First-principles data

clean (100)-oriented TiN surface, surface Ti atom (bonded to 5 N, and to Si of the adsorbate; level with the adsorbate-free surface's top heavy atom) beside intact adsorbed SiH2I2, surface coverage 0.86 nm⁻²
functional: PBEsol ΔSCF on r²SCAN+rVV10 geometries
remark: its lab check passed, but had no case like this; partly dissociated, with a bond stretched by over 18%
Ti 2p3/2 core-level shift with respect to the substrate line: 0.04 eV

an extra Ir atom in amorphous WSi2, relaxed from the largest voids, mean over sites
functional: RPBE on r²SCAN geometries
remark: not checked against measurements; a learned potential made the glass
solution energy referenced to bulk Ir: -1.37 eV

Cl on O's site in amorphous In-Ga-Zn oxide (In:Ga:Zn = 4:1:1), at an O site originally bonded to Zn at 2.02 Å, In at 2.16 Å, In at 2.16 Å, In at 2.39 Å
functional: HISS
remark: a learned potential made the glass; not checked against measurements; one site in one model
energy of reaction of ½Cl2 with the oxygen vacancy of charge 0 to give a filled site of charge +1 (Fermi level at the bottom of the conduction band, negative if energetically favourable): -2.55 eV
energy of reaction of ½Cl2 with the oxygen vacancy of charge +2 to give a filled site of charge +1 (Fermi level at the bottom of the conduction band, negative if energetically favourable): -2.58 eV

gas-phase reaction PH2(OEt) → PH2 + OEt
functional: a collision-limit estimate on CCSD(T)//PBE0-D3(BJ)
remark: not checked against measurements
upper-bound log10 k(p→∞) at 200 °C, with k in s⁻¹: -17.5
upper-bound log10 k(p→∞) at 300 °C, with k in s⁻¹: -11.1
upper-bound log10 k(p→∞) at 400 °C, with k in s⁻¹: -6.6

TiN(001)/a-ZrO2/TiN(001) stack with 5.2 extra O atoms per nm², O atom (bonded to 1 Ti at 1.77 Å and 1 Zr at 2.01 Å with an angle of 137°; 2.0 Å into the amorphous ZrO2 from the electrode's outer plane) in a stack
functional: r2SCAN
remark: one small model of the interface
q_Bader(O) in the ground state: -1.15 e
occupancy gain of the atom carrying the core hole (states within about ±1 eV of EF): 0.00

In + I⁻ dissociation channel of gas-phase InI⁻
functional: ωB97M-V//ωB97X-D3(BJ)
remark: not checked against measurements
dissociation energy (T = 0 K): 0.87 eV

carborundum (P63mc), P_C at the (4,1) SF on (0001), 4H polytype, Zhdanov notation read towards the Si face, charge state +1
functional: r²SCAN (VASP)
Bader charge on P at the site closest to the fault plane: -2.0 e
minimum P–Si separation for the site nearest the fault plane: 2.139 angstrom
off-center displacement of P at the site closest to the fault plane: 0.01 angstrom
Bader charge on P in the bulk-like region far from the fault: -2.1 e
shortest P–Si bond length far from the fault: 2.142 angstrom
off-center displacement of P far from the fault: 0.03 angstrom

underdense amorphous InGaZnO4 of density 5.53 g/cm³, O vacancy (charge +1; the missing O was bonded to 3 In and 1 Zn; nearest metals In at 1.9 Å, Zn at 2.2 Å, In at 2.5 Å, In at 2.8 Å and In at 2.9 Å)
functional: HSE06 on r²SCAN geometries
remark: not checked against measurements; a learned potential made the glass; this form is never the stable one in HSE06
standard deviation of the full EPR spectrum due to In, Ga and H hyperfine splittings: 272.6 mT
second-moment width √M2 of the full In, Ga and H ESR hyperfine envelope omitting the nucleus with the largest share of M2: 28.5 mT
spin participation ratio (as a fraction of a cell of about 170 atoms): 0.046

formation of Al* and CH3CH(CH2)CH3* from Al(CH3CH(CH2)CH3)* over the Al-terminated (110) facet of Al3Ti
functional: harmonic transition-state theory on rev-vdW-DF2
remark: this method missed its lab check on barriers
200 °C forward rate constant, log10(k/s⁻¹): 1.5
300 °C forward rate constant, log10(k/s⁻¹): 3.4
400 °C forward rate constant, log10(k/s⁻¹): 4.8
common logarithm of the rate constant of the back reaction in s⁻¹ per site, at 300 °C and unit coverages: 7.7

an isolated pair of neutral Ca and Cs atoms, lowest electronic state found, relative to the separate atoms
functional: scalar-relativistic MP2
remark: not checked against measurements
pair potential V(r) at r = 1.5 Å: 37.73 eV
pair potential V(r) at r = 1.6 Å: 27.76 eV
pair potential V(r) at r = 2 Å: 8.981 eV
pair potential V(r) at r = 2.2 Å: 5.685 eV
pair potential V(r) at r = 2.4 Å: 3.769 eV
pair potential V(r) at r = 2.6 Å: 2.656 eV

an O vacancy with added N near the interface of amorphous HfO2 on amorphous InGaZn4O7, 0.6 Å into the amorphous InGaZn4O7 from interface 1
functional: HSE06
remark: one site in one model; its depth differs with its charge; this method missed its lab check
A_iso(14N) of the atom with the highest spin population, q = +2: 36.9 MHz

gas-phase reaction Mo(iPrCp)2H2 → Mo(iPrCp)H2 + iPrCp
functional: a collision-limit estimate on r²SCAN-D4//PBE0-D3(BJ)
remark: not checked against measurements; a ground state's spin is unsure
upper-bound log10 k(p→∞) at 200 °C, with k in s⁻¹: -27.5
upper-bound log10 k(p→∞) at 300 °C, with k in s⁻¹: -18.5
upper-bound log10 k(p→∞) at 400 °C, with k in s⁻¹: -12.2